First-principles data

Within RPBE//rev-vdW-DF2, the reaction Ni(tmeda)(C2H5)Cl* → Ni(tmeda)(C2H4)Cl* + H* on Al/Ni-terminated NiAl(110) (tmeda: tetramethylethylenediamine) (remark: this method puts whole depositions too far uphill; a bond is so stretched that an adsorbate may be little more than its pieces) is found to have a ΔrE for separately adsorbed species of 0.25 eV.
Ta(CH3)4Cl* → Ta(CH3)3Cl* + CH3* on Al-terminated Al3Ta(110) was studied in RPBE//rev-vdW-DF2 (remark: this method puts whole depositions too far uphill), where its ΔrE for separately adsorbed species equals -1.17 eV.
the reaction CH2CHCCH* → CH2CHCC* + H* on Cu(111) was studied in optB88-vdW//rev-vdW-DF2 (remark: not checked against measurements), where its ΔrE for separately adsorbed species equals 0.36 eV.
Within rev-vdW-DF2, CH3C(CH2)C(CH2)CH2_ads → CH2C(CH2)C(CH2)CH2_ads + H_ads on aluminum-terminated RuAl(100) (remark: not checked against measurements) is found to have a ΔrE for separately adsorbed species of -0.16 eV.
Within optB88-vdW//rev-vdW-DF2, the reaction SiCl3N(CH3)2* → N(CH3)2* + SiCl3* on Si/Ti-terminated C54-TiSi2(131) (axes a < b < c) (remark: not checked against measurements) is found to have a ΔrE for separately adsorbed species of -1.45 eV.
Within optB88-vdW//rev-vdW-DF2, the elementary step SiH2I2* → SiH2I* + I* on the Si-terminated (011) surface of MnP-type RhSi (axes b < a < c) (remark: not checked against measurements) is found to have a ΔrE for separately adsorbed species of -1.50 eV.
Within PBE0-D3(BJ) on r2SCAN+rVV10 geometries, the reaction Zn-O + H2O → Zn-OH + H-O of one molecule with one Zn-O bond in InGaZnO4 in non-crystalline form (lowest obtained in a survey of bonds of the same type) (remark: the same calculation in r2SCAN+rVV10 missed its lab check on reaction energies; a learned potential made the glass; the search is unsure in glasses with a metal; includes a lasting rearrangement of the glass) is found to have a reaction energy relative to the gas-phase molecule and the pristine glass (negative = exothermic) of -0.54 eV.
Within rev-vdW-DF2//r2SCAN+rVV10, the reaction GeCl2(g) → GeCl2* (addition to dangling bonds; the Ge atom bridges the two sites) at the two atoms of one dimer (bare Ge and bare Ge) on clean Ge(001)-2x1 (surface cell area 2.56 nm²) (remark: not checked against measurements) is found to have an energy of reaction, from isolated reactants to product of -0.95 eV.
The reaction MoCl5 → MoCl4* + Cl* at a full inhibitor layer of diethyl sulfide (bound by Et2S → C2H5S* + C2H5*; 2.7 per nm²), less one molecule per cell, on W (110), bare (1.48 nm² surface unit cell) was studied in optB88-vdW//r2SCAN+rVV10 (remark: not checked against measurements; the inhibitors move aside, over an unknown barrier), where its ΔE_rxn (separated reactants → adsorbed products) equals -5.33 eV.
Within rev-vdW-DF2//r2SCAN+rVV10, the reaction Ru(EtCp)(dmpd) → C14H19Ru* + H* (by C-H scission; Ru(EtCp)(dmpd) = (2,4-dimethylpentadienyl)(ethylcyclopentadienyl)ruthenium) at a full inhibitor layer of butanethiol (bound by BuSH → C4H9S* + ½ H2; 5.7 per nm²), less one molecule per cell, on Ru (0001), bare (1.57 nm² surface unit cell) (remark: not checked against measurements) is found to have a ΔE_rxn (separated reactants → adsorbed products) of 1.86 eV.
Within rev-vdW-DF2//r2SCAN+rVV10, the reaction Ru(tmm)(CO)3 → Ru(tmm)(CO)2* + CO (Ru(tmm)(CO)3 = tricarbonyl(trimethylenemethane)ruthenium) at a full inhibitor layer of (dimethylamino)trimethylsilane (bound by SiMe3(NMe2) + H* → SiC3H9* + C2H7N; 3.0 per nm²), less one molecule per cell, on hydroxylated monoclinic ZrO2(-111), with 4.5 bridging OH per nm² (1.33 nm² cell) (remark: not checked against measurements) is found to have a ΔE_rxn (separated reactants → adsorbed products) of 1.01 eV and a net reaction energy with reactants and products at infinite separation of 1.01 eV.
The reaction [C2H3O2]* + Ru(EtCp)2 → EtCp* + [C2H3O2]Ru(EtCp) (Ru(EtCp)2 = bis(ethylcyclopentadienyl)ruthenium) at a full inhibitor layer of acetic acid (bound by AcOH + OH* → C2H3O2* + H2O; 0.7 per nm²) on methylated a-SiO2 (SiOCH model) with 2.8 Si-CH3 and 1.4 OH per nm² (1.45 nm² surface unit cell) was studied in HSE06-D3(BJ)//r2SCAN+rVV10 (remark: not checked against measurements; one patch of a glass that a learned potential made; the slab may have a lower form), where its net reaction energy with reactants and products at infinite separation equals 2.74 eV.
the reaction cyclo[CCHCHCHCH]* → cyclo[CCCHCHCH]* + H* on Al-terminated γ-TiAl(110) was studied in optB88-vdW//rev-vdW-DF2 (remark: not checked against measurements), where its ΔrE for separately adsorbed species equals -1.06 eV.
the reaction Hf(N(CH3)2)2(NH)* → Hf(HN(CH3)2)(N(CH3)2)N* on Hf/N-terminated HfN(100) was studied in r2SCAN+rVV10//rev-vdW-DF2 (remark: this method puts whole depositions too far uphill; the program warned about an electronic state), where its ΔrE for separately adsorbed species equals 1.36 eV.
Within r2SCAN+rVV10, the etch step (*Si)2GeCl2 → the surface without it + GeCl2(g) (GeCl2 leaving; once the site has reacted with 1 Cl2) on Si0.5Ge0.5(100) (2×1) reconstruction with one Cl on each atom of the dimers (initial bond lengths at one Ge site: Ge–Cl 2.14 and 2.24 Å, Ge–Si 2.37 and 2.46 Å, cell area 1.22 nm²) (remark: not checked against measurements; includes the strain of a crowded layer; one random arrangement of the alloy) is found to have a reaction energy with the adsorbed products as the final state of 0.81 eV.
the reaction AlH2(Me-amd)* → AlH2* + Me-amd* on Al-terminated θ-CuAl2(001) (Me-amd: N,N'-dimethylacetamidinate) was studied in r2SCAN+rVV10//rev-vdW-DF2 (remark: this method puts whole depositions too far uphill), where its ΔrE for separately adsorbed species equals 0.37 eV.
Within ωB97M-V//r2SCAN+rVV10, the reaction Si-H* + Hf(NMe2)4 → Si-Hf(NMe2)3* + HNMe2 (Hf(NMe2)4 = tetrakis(dimethylamido)hafnium) on 4H-SiC(0001), with one H on each top Si atom (0.98 nm² cell) (remark: not checked against measurements; on the hexagonally stacked one of this polytype's two terraces) is found to have a net reaction energy with reactants and products at infinite separation of 0.16 eV.
Within rev-vdW-DF2, Al–acac cleavage in Al(N(CH3)2)2(acac)* yielding Al(N(CH3)2)2* + acac* on the Al/Ir-terminated IrAl(110) slab (acac: acetylacetonate) (remark: this method puts whole depositions too far uphill) is found to have a ΔrE for separately adsorbed species of 0.19 eV.
Within r2SCAN+rVV10//rev-vdW-DF2, N(CH3)3* → CH3N(CH2)CH3* + H* on Al/Co-terminated CoAl(110) (remark: not checked against measurements; the slab's lower magnetic state isn't used) is found to have a ΔrE for separately adsorbed species of -0.64 eV.
Within rev-vdW-DF2, the reaction Ni(Cp)* → Ni* + (Cp)* on Si-terminated NiSi2(111) (remark: this method puts whole depositions too far uphill) is found to have a ΔrE for separately adsorbed species of 0.28 eV.
Within r2SCAN+rVV10//rev-vdW-DF2, the reaction CH3C(CH2)N* + O* → CH3C(CH)N* + OH* on Mo(111) (remark: not checked against measurements) is found to have a ΔrE for separately adsorbed species of -0.06 eV.
The reaction O-H* + MoO2Br2 → O-MoOBr2(OH)* on a-Ta2O5 with a surface OH coverage of 4.7 per nm² (1.27 nm² surface unit cell) was studied in HSE06-D3(BJ)//r2SCAN+rVV10 (remark: not checked against measurements; one patch of a glass that a learned potential made; other bonds change too; the slab has a lower form), where its reaction energy before product desorption, relative to the separated reactants, with the surface annealed equals -1.71 eV.
the reaction TaI2* + H* → TaI* + HI* on Si-terminated TaSi2(10-12) was studied in RPBE//rev-vdW-DF2 (remark: this method puts whole depositions too far uphill; the surface itself rearranges), where its ΔrE for separately adsorbed species equals 0.83 eV.
Within r2SCAN+rVV10//rev-vdW-DF2, the dissociation of adsorbed Si3H8 into adsorbed SiH3SiH2 and SiH3 on the Si-terminated (112) surface of tetragonal WSi2 (remark: not checked against measurements) is found to have a ΔrE for separately adsorbed species of -1.58 eV.